DFT results

crystal & symmetry & case & method & surface energy [J/m²] \\
\hline
Zn2Sn2AsP3 & C2 & (11-1) surface & r²SCAN & 0.8 \\